Computed values

Q: What does ωB97M-V//ωB97X-D3(BJ) give for gaseous ReBr3 (name: rhenium tribromide)?
A: The energy change of the cation on relaxation from the neutral geometry is -0.55 eV and the energy change of the anion on relaxation from the neutral geometry is -0.36 eV.

Q: What does DFT-r2SCAN give for Si substituting for Al at the Σ3 (112)[1-10] symmetric tilt grain boundary in CsCl-type NiAl (1.24 solute atoms per nm²)?
A: The shortest Si-Ni contact is 2.33 Å, the shortest Si-Al contact is 2.60 Å and the normal expansion relative to the clean grain boundary is -0.02 Å.

Q: What does harmonic transition-state theory on RPBE//rev-vdW-DF2 give for dissociation of adsorbed cyclo[CH(SiI₃)CHCHCHCH] into adsorbed Cp and adsorbed SiI₃ on Si-terminated C54-TiSi₂(111) (remark: a lower path, on which other bonds change too, may exist)?
A: The common logarithm of the reaction probability per molecule striking the surface from the gas at 300 °C is -17.4.

Q: What does ωB97M(2)//PBE0-D3(BJ) give for the gas-phase reaction SiMe3(NC4H8) + H2O → SiMe3(OH) + pyrrolidine (NC4H8: pyrrolidino) (remark: not checked against measurements)?
A: The reaction enthalpy ΔHr at T = 298 K is -37.2 kJ/mol.